Relaxed structures from a DFT study of an O vacancy near the interface of nitrided SiO2 on the polar faces of 4H-SiC

They can include metastable forms and reference structures, such as a clean host or a free molecule. Learned potentials proposed many of the starting structures, and made any amorphous part.

A reaction's end (C83H4N13O61Si122, charge +1), relaxed in r2SCAN:
283
Lattice="11.0972 0 0 -0.4268 11.089 0 -0.4669 -0.38 26.8402" pbc="T T T"
H 5.756 7.166 0.345
C 6.455 6.293 0.368
C 7.975 0.706 0.525
C 2.013 2.057 0.712
C 3.248 7.301 0.703
C 0.211 7.95 0.686
C 10.137 2.942 0.754
C 1.211 5.057 0.849
N 8.337 8.78 0.826
N 4.98 1.403 0.913
N 7.098 3.583 0.927
N 5.352 9.622 0.88
N 2.418 10.264 0.942
N 10.522 10.973 0.876
N 4.158 4.285 0.964
N 9.272 5.799 0.951
Si 8.049 7.033 1.241
Si 7.099 10.026 1.242
Si 9.719 1.143 1.287
Si 6.673 1.894 1.334
Si 5.83 4.741 1.34
Si 10.021 9.291 1.263
Si 1.542 0.338 1.36
Si 3.724 2.599 1.363
Si 0.756 3.33 1.415
Si 8.788 4.115 1.399
Si 2.923 5.509 1.432
Si 4.765 8.097 1.445
Si 1.939 8.585 1.365
Si 4.081 10.831 1.37
Si -0.157 6.244 1.452
C 1.55 0.388 3.246
C 9.666 1.146 3.191
C 6.691 1.868 3.221
C 5.837 4.856 3.222
C 7.931 7.051 3.162
C 4.961 7.802 3.225
C 1.969 8.514 3.244
C 10.097 9.244 3.177
C 7.108 10.042 3.16
C 4.111 10.759 3.25
C 3.688 2.606 3.251
C 0.727 3.342 3.279
C 8.816 4.092 3.264
C 2.857 5.577 3.287
C -0.141 6.292 3.296
Si 6.701 8.311 3.833
Si 8.82 10.5 3.829
Si 6.255 0.158 3.872
Si 3.255 0.892 3.899
Si 0.277 1.617 3.881
Si 8.39 2.362 3.874
Si 5.407 3.108 3.87
Si 2.429 3.838 3.912
Si 10.527 4.566 3.909
Si 7.536 5.337 3.872
Si 4.558 6.059 3.891
Si 1.563 6.797 3.911
Si 9.652 7.539 3.855
Si 3.66 9.054 3.904
Si 0.685 9.753 3.874
C 6.682 8.29 5.738
C 8.818 10.491 5.732
C 6.258 0.148 5.767
C 3.269 0.886 5.784
C 0.281 1.618 5.768
C 8.395 2.361 5.763
C 5.416 3.111 5.761
C 2.428 3.846 5.788
C 10.53 4.577 5.784
C 7.538 5.335 5.761
C 4.564 6.072 5.771
C 1.567 6.801 5.791
C 9.659 7.543 5.751
C 3.691 9.019 5.783
C 0.703 9.746 5.765
Si 1.56 0.382 6.398
Si 9.672 1.121 6.385
Si 6.691 1.874 6.403
Si 3.712 2.615 6.405
Si 0.716 3.345 6.404
Si 8.814 4.095 6.39
Si 5.839 4.835 6.407
Si 2.858 5.573 6.411
Si -0.153 6.313 6.396
Si 7.961 7.055 6.399
Si 4.983 7.792 6.408
Si 1.982 8.523 6.426
Si 10.092 9.263 6.396
Si 7.113 10.008 6.393
Si 4.125 10.748 6.418
C 1.569 0.375 8.273
C 9.674 1.113 8.261
C 6.691 1.873 8.291
C 3.721 2.615 8.28
C 0.722 3.348 8.279
C 8.812 4.099 8.262
C 5.836 4.832 8.294
C 2.866 5.574 8.285
C -0.15 6.32 8.272
C 7.966 7.053 8.292
C 4.981 7.787 8.296
C 1.991 8.522 8.316
C 10.102 9.266 8.289
C 7.112 10.002 8.285
C 4.126 10.739 8.306
Si -0.132 -0.098 8.929
Si 7.971 0.639 8.926
Si 4.985 1.379 8.938
Si 2.022 2.09 8.885
Si 10.079 2.848 8.86
Si 7.118 3.603 8.929
Si 4.133 4.338 8.945
Si 1.15 5.107 8.886
Si 9.253 5.814 8.925
Si 6.261 6.555 8.938
Si 0.276 8.031 8.948
Si 8.398 8.78 8.932
Si 5.408 9.505 8.942
Si 3.276 7.289 8.954
Si 2.416 10.246 8.956
C 2.036 2.078 10.745
C 10.077 2.846 10.708
C 1.157 5.117 10.748
C -0.119 -0.09 10.834
C 7.977 0.642 10.822
C 4.983 1.376 10.831
C 7.128 3.606 10.823
C 9.262 5.811 10.828
C 6.267 6.554 10.834
C 8.405 8.787 10.826
C 5.404 9.493 10.842
C 4.139 4.338 10.854
C 3.271 7.28 10.86
C 0.27 8.026 10.855
C 2.414 10.238 10.865
Si 0.723 3.344 11.153
Si 9.699 1.153 11.434
Si 6.691 1.882 11.444
Si 8.856 4.073 11.438
Si 7.982 7.057 11.44
Si 1.581 0.404 11.506
Si 3.696 2.609 11.468
Si 5.858 4.831 11.483
Si 2.838 5.55 11.496
Si -0.13 6.286 11.492
Si 4.978 7.76 11.497
Si 1.976 8.504 11.493
Si 10.11 9.288 11.478
Si 7.11 10.008 11.455
Si 4.132 10.736 11.467
C 0.73 3.337 12.877
C 9.72 1.178 13.331
C 6.678 1.892 13.313
C 7.995 7.068 13.306
C 7.105 10.018 13.342
C 3.684 2.619 13.378
C 8.896 4.058 13.357
C 5.902 4.84 13.4
C 2.824 5.511 13.44
C -0.133 6.261 13.449
C 4.964 7.73 13.419
C 1.963 8.492 13.378
C 10.109 9.319 13.388
C 4.132 10.721 13.359
C 1.588 0.424 13.499
Si 0.352 1.846 13.902
Si 8.402 2.366 13.928
Si 2.207 3.743 13.898
Si -0.379 4.39 13.906
Si 7.662 5.34 13.934
Si 3.68 8.991 13.937
Si 8.803 10.56 13.944
Si 6.252 0.169 13.956
Si 3.332 0.897 14.022
Si 5.419 3.136 14.001
Si 9.673 7.593 13.972
Si 6.695 8.274 13.977
Si 4.553 5.97 14.074
Si 1.563 6.738 14.098
Si 0.714 9.751 14.081
C 0.726 3.304 15.199
O 7.967 5.463 15.548
H 6.708 8.269 15.458
O 3.645 0.979 15.648
O 8.393 2.194 15.568
O 3.489 8.952 15.561
O 8.562 10.738 15.58
N 6.305 0.418 15.704
O 4.579 5.691 15.72
N 9.51 7.786 15.688
N 5.378 3.112 15.765
N 0.739 9.435 15.831
N 1.636 6.802 15.88
Si 7.934 0.754 16.196
Si 5.063 1.475 16.316
H 0.708 3.278 16.288
Si 2.137 8.445 16.304
Si 9.009 6.32 16.446
O 10.382 5.446 16.713
Si -0.615 8.788 16.724
Si 5.038 4.502 16.758
Si 0.623 6.265 17.21
O 6.175 5.139 17.743
O 0.03 7.691 17.75
O 7.96 0.849 17.776
O 8.273 6.746 17.792
O 2.594 8.416 17.832
O 4.929 1.538 17.94
O 3.942 3.948 17.867
O 9.796 9.719 17.861
O 1.164 5.661 18.644
Si 6.932 6.308 18.564
O 5.995 7.625 18.709
Si 4.03 2.612 18.798
O 0.309 0.669 18.909
O 2.557 1.995 19.036
Si 7.648 0.359 19.271
O 6.064 10.307 19.307
Si 10.04 10.477 19.267
Si 2.49 8.848 19.369
O 2.1 10.416 19.388
Si 1.765 0.737 19.624
Si 5.563 8.808 19.729
O 9.024 -0.246 19.834
O 7.516 5.779 19.978
O 3.975 8.76 19.985
O 7.412 1.709 20.127
Si 0.753 6.356 20.092
O 1.458 7.838 20.125
O 4.651 2.86 20.272
O 10.22 6.171 20.295
O -0.351 9.8 20.606
Si 8.854 5.441 20.83
O 9.01 3.81 20.873
O 6.241 8.417 21.132
O 1.494 0.821 21.237
Si 7.979 2.64 21.336
O 1.388 5.651 21.427
Si 5.212 2.637 21.769
O 6.647 3.376 21.922
Si 0.275 10.629 21.877
O 5.499 1.072 22.122
O 7.765 10.192 22.245
O 8.527 5.931 22.34
O 8.663 1.696 22.468
Si 6.622 9.097 22.521
O 1.325 9.834 22.841
O 10.614 0.009 22.853
O 4.178 3.16 22.888
Si 9.041 0.222 23.026
Si 1.536 5.809 23.024
O 5.368 9.81 23.25
Si 5.33 0.243 23.498
O 2.632 6.929 23.461
O 7.115 7.927 23.473
Si 7.801 6.501 23.642
O 2.066 4.436 23.668
O 3.765 0.244 23.818
O 0.137 6.171 23.75
Si 3.37 3.654 24.183
Si 2.135 10.329 24.163
O 6.71 5.477 24.282
O 8.656 -0.021 24.602
O 6.172 0.885 24.751
O 8.884 6.766 24.793
Si 3.212 7.522 24.839
O 2.807 9.071 24.929
O 4.799 7.188 24.983
O 1.595 0.098 25.142
O 2.732 2.498 25.121
O 4.392 4.568 25.073
Si 10.299 6.091 25.062
O 0.008 2.173 25.183
O 8.317 2.372 25.302
Si 5.495 5.733 25.298
O 10.013 4.502 25.378
Si 7.629 0.877 25.484
Si 1.471 1.63 25.671
Si 9.78 2.932 25.765
O 2.571 6.751 26.141
O -0.13 7.141 26.142
H 0.8 4.667 26.6

A reaction's end (C83H4N13O61Si122, charge +1), relaxed in r2SCAN:
283
Lattice="11.0972 0 0 -0.4268 11.089 0 -0.4669 -0.38 26.8402" pbc="T T T"
C 7.983 0.725 0.522
C 6.262 6.508 0.54
C 2.021 2.065 0.716
C 3.28 7.279 0.744
C 0.231 7.956 0.685
C 10.133 2.963 0.752
N 8.354 8.791 0.827
N 5.395 9.561 0.846
N 4.993 1.38 0.908
N 7.08 3.618 0.919
C 1.198 5.06 0.855
N 9.232 5.827 0.943
N 2.44 10.248 0.928
N 10.535 10.979 0.868
N 4.156 4.289 0.975
Si 7.098 10.022 1.227
Si 9.726 1.15 1.283
Si 6.671 1.909 1.331
Si 7.998 7.067 1.273
Si 5.041 7.85 1.268
Si 1.972 8.57 1.346
Si 10.032 9.294 1.259
Si 1.563 0.329 1.352
Si 3.743 2.582 1.372
Si 0.752 3.332 1.424
Si 8.771 4.138 1.398
Si 5.826 4.793 1.369
Si -0.181 6.257 1.45
Si 4.13 10.761 1.357
Si 2.908 5.489 1.471
C 1.567 0.381 3.236
C 9.677 1.145 3.186
C 6.7 1.869 3.217
C 5.843 4.847 3.243
C 7.943 7.056 3.183
C 4.979 7.779 3.171
C 1.99 8.498 3.222
C 10.112 9.241 3.172
C 7.12 10.039 3.153
C 4.133 10.739 3.235
C 3.702 2.595 3.254
C 0.734 3.338 3.282
C 8.819 4.094 3.263
C 2.863 5.569 3.304
C -0.14 6.29 3.293
Si 6.691 8.303 3.827
Si 8.828 10.496 3.821
Si 6.269 0.15 3.862
Si 3.277 0.871 3.887
Si 0.289 1.608 3.877
Si 8.398 2.361 3.869
Si 5.419 3.102 3.875
Si 2.438 3.825 3.918
Si 10.531 4.564 3.909
Si 7.541 5.339 3.881
Si 4.576 6.07 3.892
Si 1.568 6.793 3.908
Si 9.658 7.541 3.859
Si 3.704 9.014 3.858
Si 0.706 9.742 3.86
C 6.686 8.288 5.738
C 8.827 10.488 5.728
C 6.267 0.145 5.761
C 3.281 0.877 5.776
C 0.29 1.612 5.764
C 8.403 2.358 5.761
C 5.424 3.105 5.764
C 2.436 3.838 5.79
C 10.536 4.574 5.784
C 7.545 5.333 5.767
C 4.57 6.069 5.774
C 1.572 6.796 5.788
C 9.667 7.541 5.753
C 3.703 9.008 5.759
C 0.715 9.739 5.755
Si 1.571 0.374 6.39
Si 9.679 1.116 6.381
Si 6.698 1.868 6.401
Si 3.72 2.606 6.403
Si 0.723 3.34 6.402
Si 8.82 4.092 6.39
Si 5.844 4.832 6.407
Si 2.865 5.569 6.408
Si -0.146 6.311 6.395
Si 7.965 7.055 6.398
Si 4.987 7.79 6.404
Si 1.997 8.519 6.413
Si 10.103 9.261 6.391
Si 7.12 10.005 6.387
Si 4.134 10.735 6.404
C 1.576 0.371 8.269
C 9.68 1.111 8.259
C 6.697 1.87 8.291
C 3.726 2.61 8.28
C 0.726 3.344 8.279
C 8.816 4.097 8.263
C 5.84 4.829 8.296
C 2.869 5.57 8.284
C -0.145 6.317 8.272
C 7.971 7.051 8.292
C 4.985 7.785 8.296
C 1.997 8.519 8.31
C 10.109 9.265 8.287
C 7.118 10.001 8.283
C 4.132 10.734 8.3
Si -0.126 -0.1 8.925
Si 7.976 0.636 8.924
Si 4.989 1.373 8.934
Si 2.026 2.086 8.883
Si 10.083 2.846 8.859
Si 7.122 3.6 8.928
Si 4.136 4.334 8.943
Si 1.154 5.104 8.884
Si 9.257 5.813 8.923
Si 6.264 6.554 8.937
Si 0.282 8.029 8.943
Si 8.402 8.779 8.929
Si 5.412 9.502 8.939
Si 3.28 7.287 8.951
Si 2.422 10.243 8.95
C 2.038 2.076 10.745
C 10.079 2.845 10.709
C 1.158 5.116 10.748
C -0.116 -0.09 10.833
C 7.979 0.642 10.823
C 4.985 1.373 10.831
C 7.13 3.605 10.825
C 9.264 5.81 10.827
C 6.268 6.553 10.835
C 8.406 8.787 10.825
C 5.406 9.492 10.842
C 4.14 4.336 10.855
C 3.273 7.279 10.86
C 0.273 8.026 10.854
C 2.417 10.236 10.864
Si 0.725 3.343 11.152
Si 9.701 1.152 11.432
Si 6.692 1.881 11.444
Si 8.858 4.073 11.437
Si 7.983 7.056 11.438
Si 1.584 0.402 11.504
Si 3.698 2.607 11.467
Si 5.858 4.83 11.482
Si 2.839 5.549 11.495
Si -0.129 6.285 11.489
Si 4.979 7.759 11.495
Si 1.977 8.503 11.491
Si 10.111 9.288 11.475
Si 7.112 10.008 11.454
Si 4.133 10.734 11.468
C 0.73 3.337 12.878
C 9.72 1.179 13.332
C 6.677 1.893 13.317
C 7.993 7.068 13.305
C 7.104 10.02 13.344
C 3.684 2.618 13.382
C 8.895 4.06 13.359
C 5.899 4.841 13.4
C 2.823 5.511 13.443
C -0.135 6.262 13.45
C 4.963 7.731 13.421
C 1.961 8.492 13.38
C 10.107 9.319 13.388
C 4.131 10.721 13.364
C 1.588 0.425 13.502
Si 0.352 1.847 13.902
Si 8.402 2.367 13.928
Si 2.207 3.743 13.899
Si -0.38 4.39 13.905
Si 7.658 5.341 13.932
Si 3.678 8.991 13.94
Si 8.801 10.562 13.944
Si 6.249 0.171 13.96
Si 3.332 0.898 14.028
Si 5.417 3.138 14.004
Si 9.67 7.594 13.969
Si 6.694 8.274 13.976
Si 4.553 5.973 14.074
Si 1.56 6.738 14.097
Si 0.711 9.752 14.079
C 0.726 3.306 15.2
H 6.707 8.269 15.458
O 8.392 2.199 15.57
O 7.949 5.468 15.55
O 3.482 8.949 15.566
O 8.559 10.742 15.583
N 6.301 0.424 15.711
O 3.644 0.983 15.658
O 4.58 5.699 15.724
N 9.498 7.788 15.687
N 5.374 3.119 15.772
N 0.729 9.437 15.832
N 1.625 6.803 15.885
Si 7.931 0.76 16.196
Si 5.061 1.484 16.326
H 0.708 3.28 16.289
Si 2.126 8.446 16.303
Si 8.993 6.323 16.443
O 10.365 5.447 16.706
Si -0.628 8.791 16.719
Si 5.036 4.511 16.761
Si 0.601 6.27 17.205
O 7.955 0.858 17.779
O 6.169 5.146 17.756
O 8.271 6.743 17.801
O 0.011 7.694 17.752
O 2.572 8.425 17.837
O 3.939 3.965 17.879
O 9.778 9.722 17.858
O 4.931 1.56 17.956
Si 6.925 6.319 18.571
O 1.115 5.663 18.652
O 5.99 7.639 18.706
Si 4.026 2.632 18.813
O 0.304 0.674 18.892
O 2.554 2.005 19.037
Si 7.638 0.37 19.27
O 6.052 10.318 19.314
Si 10.028 10.488 19.255
Si 2.474 8.854 19.372
O 2.092 10.425 19.405
Si 1.755 0.75 19.615
Si 5.55 8.817 19.726
O 9.016 -0.229 19.837
O 7.494 5.808 20
O 3.961 8.761 19.985
O 7.392 1.718 20.133
Si 0.714 6.371 20.09
O 1.44 7.844 20.133
O 4.611 2.896 20.309
O 10.186 6.207 20.362
O -0.361 9.812 20.596
O 8.999 3.828 20.873
Si 8.815 5.457 20.871
O 6.221 8.425 21.134
O 1.468 0.848 21.227
Si 7.975 2.65 21.332
O 1.376 5.641 21.406
Si 5.204 2.686 21.796
O 6.652 3.394 21.926
Si 0.255 10.652 21.861
O 5.436 1.115 22.154
O 7.732 10.211 22.251
O 8.433 5.884 22.397
O 8.659 1.708 22.463
Si 6.596 9.111 22.521
O 10.595 0.01 22.845
O 1.317 9.873 22.831
Si 9.024 0.233 23.028
O 4.254 3.279 22.969
Si 1.52 5.838 22.989
O 5.331 9.827 23.235
O 2.643 6.973 23.38
Si 5.317 0.263 23.521
O 7.072 7.939 23.479
O 2.069 4.5 23.692
O 0.143 6.217 23.734
Si 7.763 6.523 23.704
O 3.761 0.238 23.886
Si 3.38 3.737 24.224
Si 2.077 10.38 24.171
O 6.68 5.574 24.486
O 8.656 -0.006 24.604
Si 3.216 7.622 24.718
O 6.182 0.9 24.751
O 8.906 6.845 24.778
O 4.772 7.343 24.981
O 2.65 9.075 24.971
O 1.55 0.168 25.124
O 2.75 2.562 25.139
Si 10.3 6.131 25.053
O 0.028 2.258 25.183
O 4.259 4.796 25.165
O 8.325 2.391 25.29
O 9.99 4.548 25.362
Si 7.638 0.896 25.497
Si 5.466 5.922 25.481
Si 1.473 1.691 25.688
Si 9.775 2.973 25.769
H 3.015 5.746 25.861
O 2.602 6.637 26.053
O -0.082 7.147 26.13
H 0.778 4.661 26.605

A reaction's end (C83H4N13O61Si122, charge +1), relaxed in r2SCAN:
283
Lattice="11.0972 0 0 -0.4268 11.089 0 -0.4669 -0.38 26.8402" pbc="T T T"
C 7.981 0.728 0.526
C 6.245 6.497 0.565
C 2.016 2.065 0.719
C 3.288 7.297 0.721
C 0.23 7.963 0.689
C 10.13 2.97 0.753
C 1.198 5.067 0.844
N 8.349 8.789 0.829
N 5.396 9.554 0.847
N 4.992 1.378 0.911
N 7.078 3.62 0.927
N 9.226 5.832 0.946
N 2.438 10.252 0.928
N 10.532 10.981 0.87
N 4.161 4.28 0.98
Si 7.094 10.021 1.235
Si 9.726 1.154 1.286
Si 6.667 1.909 1.337
Si 7.994 7.066 1.286
Si 5.015 7.847 1.3
Si 10.033 9.296 1.264
Si 1.563 0.329 1.355
Si 3.741 2.584 1.373
Si 0.754 3.341 1.42
Si 8.768 4.142 1.405
Si 5.814 4.779 1.393
Si 2.919 5.514 1.433
Si -0.177 6.26 1.448
Si 1.985 8.564 1.351
Si 4.127 10.76 1.358
C 1.565 0.382 3.239
C 9.677 1.149 3.189
C 6.699 1.869 3.223
C 7.94 7.057 3.192
C 4.984 7.782 3.193
C 1.987 8.503 3.231
C 10.109 9.244 3.176
C 7.119 10.04 3.16
C 4.132 10.738 3.239
C 3.7 2.594 3.257
C 0.733 3.342 3.28
C 8.818 4.097 3.268
C 5.841 4.845 3.259
C 2.864 5.571 3.289
C -0.14 6.293 3.293
Si 6.69 8.305 3.839
Si 8.828 10.499 3.825
Si 6.267 0.151 3.866
Si 3.275 0.872 3.89
Si 0.29 1.612 3.877
Si 8.397 2.364 3.873
Si 5.415 3.101 3.883
Si 2.44 3.834 3.912
Si 10.532 4.568 3.909
Si 7.54 5.339 3.889
Si 4.569 6.07 3.897
Si 1.572 6.793 3.904
Si 9.659 7.542 3.862
Si 3.701 9.016 3.866
Si 0.706 9.743 3.865
C 6.687 8.29 5.748
C 8.826 10.49 5.732
C 6.266 0.147 5.766
C 3.28 0.878 5.78
C 0.29 1.615 5.766
C 8.402 2.361 5.765
C 5.423 3.106 5.771
C 2.436 3.841 5.79
C 10.536 4.576 5.786
C 7.545 5.335 5.774
C 4.569 6.07 5.78
C 1.572 6.798 5.788
C 9.667 7.543 5.757
C 3.702 9.011 5.767
C 0.713 9.742 5.76
Si 1.57 0.376 6.393
Si 9.68 1.119 6.383
Si 6.697 1.87 6.405
Si 3.718 2.608 6.405
Si 0.724 3.343 6.402
Si 8.82 4.094 6.394
Si 5.842 4.833 6.411
Si 2.864 5.571 6.41
Si -0.145 6.312 6.397
Si 7.966 7.057 6.403
Si 4.987 7.791 6.409
Si 1.996 8.52 6.416
Si 10.102 9.263 6.394
Si 7.12 10.007 6.392
Si 4.133 10.737 6.409
C 1.575 0.373 8.273
C 9.68 1.113 8.263
C 6.697 1.872 8.295
C 3.725 2.612 8.283
C 0.727 3.346 8.281
C 8.817 4.099 8.267
C 5.839 4.831 8.3
C 2.869 5.572 8.288
C -0.145 6.319 8.275
C 7.971 7.053 8.298
C 4.985 7.786 8.301
C 1.997 8.52 8.314
C 10.108 9.267 8.291
C 7.118 10.003 8.288
C 4.131 10.736 8.304
Si -0.126 -0.098 8.928
Si 7.977 0.638 8.927
Si 4.989 1.375 8.937
Si 2.026 2.088 8.885
Si 10.084 2.848 8.861
Si 7.122 3.602 8.931
Si 4.136 4.336 8.946
Si 1.154 5.106 8.887
Si 9.258 5.815 8.927
Si 6.264 6.556 8.94
Si 0.282 8.031 8.946
Si 8.403 8.781 8.933
Si 5.412 9.504 8.943
Si 3.28 7.289 8.954
Si 2.422 10.244 8.953
C 2.038 2.078 10.748
C 10.079 2.847 10.712
C -0.116 -0.089 10.836
C 7.98 0.643 10.826
C 4.985 1.375 10.834
C 7.13 3.607 10.828
C 1.158 5.118 10.752
C 9.264 5.812 10.831
C 6.269 6.555 10.839
C 8.408 8.789 10.83
C 5.407 9.494 10.846
C 4.14 4.338 10.858
C 3.273 7.281 10.865
C 0.273 8.027 10.858
C 2.417 10.238 10.868
Si 0.725 3.345 11.155
Si 9.702 1.154 11.434
Si 6.693 1.882 11.444
Si 8.858 4.075 11.438
Si 7.984 7.059 11.441
Si 1.584 0.404 11.506
Si 3.698 2.609 11.469
Si 5.859 4.832 11.483
Si 2.839 5.551 11.498
Si -0.128 6.287 11.493
Si 4.98 7.762 11.498
Si 1.977 8.504 11.496
Si 10.112 9.289 11.478
Si 7.113 10.01 11.456
Si 4.134 10.736 11.47
C 0.73 3.339 12.881
C 9.721 1.181 13.334
C 6.678 1.895 13.318
C 7.995 7.071 13.31
C 7.106 10.021 13.347
C 3.685 2.62 13.383
C 8.896 4.062 13.361
C 5.9 4.843 13.402
C 2.823 5.514 13.447
C 4.964 7.734 13.424
C 1.961 8.494 13.387
C 10.11 9.321 13.392
C 4.132 10.722 13.367
C 1.589 0.426 13.507
C -0.135 6.264 13.455
Si 0.353 1.849 13.905
Si 8.403 2.369 13.928
Si 2.207 3.745 13.901
Si -0.379 4.392 13.908
Si 7.659 5.343 13.935
Si 3.679 8.993 13.945
Si 8.804 10.563 13.944
Si 6.251 0.172 13.959
Si 3.332 0.899 14.029
Si 5.418 3.139 14.001
Si 9.671 7.597 13.974
Si 6.694 8.277 13.979
Si 4.553 5.975 14.073
Si 1.56 6.739 14.103
Si 0.712 9.755 14.086
C 0.726 3.308 15.203
H 6.708 8.272 15.461
O 8.395 2.2 15.57
O 7.952 5.47 15.554
O 3.482 8.951 15.573
O 8.566 10.741 15.584
N 6.306 0.423 15.712
O 3.647 0.984 15.659
O 4.579 5.702 15.724
N 9.501 7.793 15.695
N 5.377 3.119 15.769
N 0.73 9.441 15.843
N 1.623 6.804 15.893
Si 7.937 0.76 16.191
Si 5.066 1.484 16.322
H 0.708 3.283 16.292
Si 2.127 8.446 16.31
Si 8.995 6.327 16.446
O 10.364 5.45 16.719
Si -0.629 8.797 16.732
Si 5.033 4.51 16.754
Si 0.601 6.273 17.215
O 7.97 0.854 17.774
O 6.166 5.141 17.752
O 8.268 6.749 17.802
O 0.013 7.699 17.762
O 2.581 8.414 17.844
O 3.932 3.963 17.867
O 9.777 9.722 17.88
O 4.937 1.56 17.951
Si 6.924 6.31 18.565
O 1.11 5.665 18.666
O 5.987 7.631 18.712
Si 4.021 2.63 18.797
O 0.289 0.68 18.911
O 2.551 1.997 19.013
Si 7.632 0.379 19.261
O 6.046 10.325 19.306
Si 10.016 10.493 19.277
Si 2.472 8.85 19.377
O 2.081 10.418 19.397
Si 1.754 0.749 19.609
Si 5.549 8.822 19.714
O 8.997 -0.229 19.856
O 7.497 5.777 19.986
O 3.964 8.765 19.995
O 7.384 1.737 20.109
Si 0.717 6.367 20.108
O 1.435 7.847 20.142
O 4.605 2.895 20.291
O 10.185 6.19 20.387
O -0.372 9.833 20.627
O 8.993 3.817 20.94
Si 8.807 5.446 20.878
O 6.252 8.442 21.119
O 1.495 0.857 21.224
Si 7.948 2.633 21.343
O 1.388 5.646 21.421
Si 5.182 2.68 21.782
O 6.631 3.394 21.928
Si 0.273 10.677 21.875
O 5.462 1.11 22.122
O 7.9 10.044 22.327
O 8.373 5.927 22.382
O 8.582 1.626 22.451
Si 6.626 9.106 22.507
O 1.329 9.88 22.833
O 10.637 0.084 22.87
O 4.206 3.229 22.942
Si 1.523 5.825 23.011
Si 9.058 0.202 23.057
O 5.399 9.866 23.23
O 2.616 6.976 23.427
Si 5.335 0.297 23.509
O 6.845 7.85 23.522
O 2.081 4.488 23.695
O 0.126 6.196 23.726
Si 7.747 6.503 23.728
O 3.777 0.264 23.846
Si 3.382 3.717 24.232
Si 2.107 10.396 24.163
H 5.502 7.721 24.302
O 8.654 -0.015 24.624
O 6.733 5.558 24.582
O 6.189 0.922 24.747
O 8.923 6.928 24.717
Si 3.103 7.575 24.825
O 4.801 7.29 24.901
O 2.749 9.115 24.933
Si 10.291 6.154 25.048
O 1.566 0.171 25.117
O 2.752 2.545 25.145
O 4.371 4.675 25.127
O 0.03 2.282 25.188
O 8.332 2.395 25.281
O 9.936 4.576 25.353
Si 7.64 0.907 25.507
Si 5.467 5.776 25.559
Si 1.471 1.692 25.692
Si 9.773 2.993 25.773
O 2.686 6.711 26.11
O -0.096 7.161 26.127
H 0.79 4.682 26.594
